[harmonic transition-state theory on r2SCAN+rVV10//rev-vdW-DF2] the reaction Al(C2H5)2(Cp)* → Al(C2H5)(Cp)* + C2H5* on Al-terminated NiAl(100) (remark: the same calculation in rev-vdW-DF2 missed its lab check on barriers; an adsorbate's ring lies on the surface, and has nearly left its metal): log10 k_fwd (s⁻¹) at 200 °C = 8.4, log10 k_fwd (s⁻¹) at 300 °C = 9.2, log10 k_fwd (s⁻¹) at 400 °C = 9.8, log10 of the reverse rate constant in s⁻¹ at 300 °C, per site at unit coverages = 6.7
[HSE06 on r2SCAN geometries] GaAlAs2 (P-4m2) with Si on 6.25% of the Al sites (6.8×10²⁰ cm⁻³), ordered alloy, periodic array of neutral dopants, at the undoped r2SCAN lattice, no spin-orbit coupling (remark: not checked against measurements): number of conduction-band electrons per donor = 1, theoretical energy gap of the pure host crystal = 1.825 eV
[r2SCAN on r2SCAN+rVV10 geometries] pristine surface of amorphous Al₂O₃, C atom (bonded to H, 2 C and Ru; one of 10 alike) of intact adsorbed RuCp2, 0.90 nm⁻² coverage (remark: one small patch, and a learned potential made the glass; a bond of the surface opens): ground-state QTAIM charge of C = -0.07 e, Q_Bader of C (final state, incl. core-hole charge) = -1.21 e, ΔN_Bader of the adsorbate (core-hole state minus ground state, overestimates charge transfer) = 0.10, range of initial-state C 1s core-level shifts among like atoms (max − min) = 0.47 eV
[r2SCAN+rVV10] H/Si(001)-(2×1) (fully covered apart from the reacting sites), band of the umbrella of SiH3 bonded to C (one mode per cell) at the reacting site after the step Si2H6(g) → SiH3* + SiH3* (at the two atoms of one dimer (bare Si and bare C)), A_cell = 2.4 nm² (remark: not checked against measurements; the product may have lower forms): integrated IR absorption intensity per cell, polarised along the surface normal = 50 km/mol
[hybrid DFT (HSE06)] an O vacancy with added NH near the interface of amorphous Al2O3 on β-Ga2O3(-201), 1.1 Å into the amorphous Al2O3 from interface 1 (remark: one site in one model): M_tot (spin) for charge state 0 = 0.00 Bohr magnetons
[r2SCAN ΔSCF on r2SCAN+rVV10 geometries] anatase TiO₂(001) hydroxylated to 4.7 terminal OH groups/nm², C atom (in CH3O3S; bonded to 3 H and S) of reacted MeSO3H (split into CH3O3S (on Ti) and H (on O)), 0.78 nm⁻² coverage (remark: not checked against measurements; the real surface's full reconstruction is left out; other products may be lower): C 1s core-level shift (CLS) referenced to C with 3 H and one S as bonded neighbors in the free methanesulfonic acid molecule = -0.52 eV, initial-state part of the C 1s shift (relative to C bonded to 3 H and S in gaseous MeSO3H) = 0.63 eV, final-state (screening) part of the C 1s shift (relative to C bonded to 3 H and S in gaseous MeSO3H) = -1.15 eV
[DFT (r2SCAN)] Si on Hf's site near the interface of monoclinic HfO2(001) on amorphous SiO2, 1.3 Å into the monoclinic HfO2 from interface 1, at a site bonded to 7 O (remark: one site in one model; shallow levels aren't counted): stable charge q for EF at the VBM of monoclinic HfO₂ = 2 e, stable charge with the Fermi level at the CBM of monoclinic HfO₂ = -2 e
[HSE06 on r2SCAN geometries] amorphous In-Ga-Zn oxide (In:Ga:Zn = 10:1:1), O atom (bonded to 3 In; 3.67 Å from the defect) at an O vacancy (charge 0; the missing O was bonded to 4 In; nearest metals In at 1.8 Å, In at 2.0 Å, In at 2.4 Å, In at 2.7 Å and In at 3.9 Å) (remark: such values missed their lab check; a learned potential made the glass): ¹⁷O NMR quadrupolar coupling parameter C_Q = 4.35 MHz